Calculated properties

transition-state theory on HSE06-D3(BJ)//r2SCAN+rVV10 predicts that WF6 adsorbed on a full inhibitor layer of bis(dimethylamino)dimethylsilane (bound by SiMe2(NMe2)2 + H* → SiC4H12N* + C2H7N; 2.1 per nm²), less one molecule per cell, on amorphous SiO2 with 4.1 OH per nm² (1.45 nm² cell) (remark: not checked against measurements; one patch of a glass that a learned potential made; the reference layer relaxed to a lower form; the slab has a lower form; with estimated vibrations) has a log10 of the first-order rate constant for molecular desorption in s⁻¹ at 250 °C of 11.7, a log10 of the first-order rate constant for molecular desorption in s⁻¹ at 400 °C of 12.6 and a log10 of the first-order rate constant for molecular desorption in s⁻¹ at 550 °C of 13.1.